Calculated properties

4H-SiC (P63mc), Si on C's site next to interstitial F, on the hexagonal site of C, net spin 0 μB at charge +1 and 1 μB at charge 0, in a metastable form at charge +1 | r2SCAN meta-GGA (remark: one charge is never the lowest (negative U); this method missed its lab check) | (+/0) level relative to the valence band maximum: 1.36 eV | donor ionization energy (+/0): 1.25 eV
zircon (ZrSiO₄), Re(Si) | HSE06 hybrid DFT (remark: spin-orbit coupling matters here, and is left out; less sure for a partly filled d or f shell; the host's gap may be too narrow) | acceptor ionization energy (0/-): 5.08 eV | (0/-) level's depth below the conduction band minimum: 1.38 eV | (-/3-) level relative to the valence band maximum: 5.63 eV | (-/3-) level's depth below the conduction band minimum: 0.83 eV
MgZn₇Se₈ (magnesium zinc selenide) (F-43m), Re(Mg), ordered phase of the alloy | DD-RSH-CAM (remark: spin-orbit coupling matters here, and is left out; less sure for a partly filled d or f shell; a charge may not be stable) | (3+/2+) level relative to the valence band maximum: 0.26 eV | (3+/2+) level's depth below the conduction band minimum: 2.94 eV
orthorhombic GeSe, Ag(Ge) | HSE06 hybrid DFT (remark: may be too deep; less sure for a partly filled d or f shell) | acceptor ionization energy (0/-): 0.13 eV | (0/-) level's depth below the conduction band minimum: 1.24 eV
wurtzite AlN, B(Al)-Ca(Al) complex, lowest-energy structure taken separately for each charge | HSE06 hybrid DFT (remark: not checked against measurements) | (+/0) level relative to the valence band maximum: 0.49 eV | pressure coefficient of the (+1/0) charge transition level with respect to the valence band edge: 0 meV/GPa | ∂(E_CBM − ε(+1/0))/∂P: 43 meV/GPa
tetragonal GeO₂, V(Ge), overall spin moment 1 μB when the defect charge is -1, 2 μB when it is -2, metastable arrangement when it is -1 | r2SCAN meta-GGA (remark: may be a broken-symmetry spin state; this method missed its lab check) | (-/2-) level relative to the valence band maximum: 0.53 eV | (-/2-) level's depth below the conduction band minimum: 1.97 eV
HfZrO₄ (hafnium zirconium oxide) (P2₁), Auᵢ, ordered phase of the alloy | DD-RSH-CAM (remark: a lower state may be missing; spin-orbit coupling matters here, and is left out; the carriers may be the host's own; less sure for a partly filled d or f shell; this method missed its lab check) | (+/-) level relative to the valence band maximum: 4.10 eV | (+/-) level's depth below the conduction band minimum: 2.62 eV
wurtzite BeO (P6₃mc), K(Be) | r2SCAN with HSE06 band edges + a polaron self-interaction correction (remark: the host's gap may be too narrow; this method missed its lab check) | acceptor ionization energy (0/-): 2.67 eV | (0/-) level's depth below the conduction band minimum: 6.90 eV